According to r2SCAN+rVV10, Ba5CdSb2 (space group I4/mcm) has a volume per atom of 39.8 Å3/atom. At the a learned potential, Reuss's bound at 300 K, on a structure that the potential relaxed and DFT didn't level, V$_3$P (vanadium phosphide) (space group No. 223) shows a bulk modulus in the Reuss approximation at 300 K computed with a machine-learned force field of 200.2 GPa. According to r2SCAN meta-GGA, LaNi2Sb2 (space group P4/nmm) (element: Sb) has an avg. screening shift (Sb 3d5/2) of 0.16 eV. According to r2SCAN meta-GGA, SrMg$_2$Si$_2$ (strontium magnesium silicide) (space group No. 139) has an electrical resistivity at 300 K of 43.6 μΩ cm. At the r2SCAN meta-GGA level, the V-Tc-Ru compound V$_2$TcRu (space group No. 225) shows a theoretical electronic band gap of 0.00 eV. According to r2SCAN+rVV10, AgBiS$_2$ (silver bismuth sulfide) (space group No. 166) has a conduction-band density of states effective mass of 0.44 m_0, a minimum directional electron effective mass of 0.19 m_0, a m*$_e$ along the heaviest axis of 2.63 m_0, a splitting between the lowest and next conduction bands at the conduction band minimum of 1.97 eV, a hole DOS mass of 1.67 m_0 and a hole effective mass in the lightest direction of 0.30 m_0. At the r2SCAN+rVV10 level, BaBiPo3 (space group P21/m) (no spin) shows an enthalpy of formation of -0.81 eV atom⁻¹. At the r2SCAN meta-GGA level, Ta₂WCN₂ (space group Pm) shows an enthalpy of formation of -0.75 eV atom⁻¹. According to r2SCAN meta-GGA, SrMg$_2$F$_6$ (strontium magnesium fluoride) (space group No. 162) has an enthalpy of formation of -3.95 eV atom⁻¹. At the r2SCAN+rVV10 level, Ra2Ba2P2O (space group I4/mmm) shows a magnetic moment of 0.00 μ_B/atom. According to r2SCAN meta-GGA, AgInS$_2$ (silver indium sulfide) (space group No. 166) has a ρ of 5.97 g/cm^3 and an E$_{hull}$ (compound itself excluded from the hull) of 47 meV atom⁻¹. Experimentally, AgInS2 (chalcopyrite, I-42d) has a density of 5 g/cm³ (low-temperature form). According to HSE06 hybrid DFT, rock-salt SrTe (space group No. 225) has a volume per atom of 37.6 Å3/atom. According to r2SCAN+rVV10, MoSe$_2$ (molybdenum selenide) (space group No. 157) has an enthalpy of formation of -0.58 eV atom⁻¹. Experimentally, MoSe2 (P63/mmc) has a formation enthalpy of -234.4 kJ/mol (298 K, fluorine combustion calorimetry). According to DFT (PBE), CuIrTe3 (space group R3m) has an enthalpy of formation of -0.12 eV atom⁻¹. At the r2SCAN+rVV10 level, CrSiTe$_3$ (space group No. 162) shows a theoretical electronic band gap of 0.82 eV. Experiment gives CrSiTe3 (phase not stated) a band gap of 0.4 eV (indirect). According to r2SCAN meta-GGA, BeThB2O6 (space group P21/c) (no spin) has an enthalpy of formation of -3.04 eV atom⁻¹.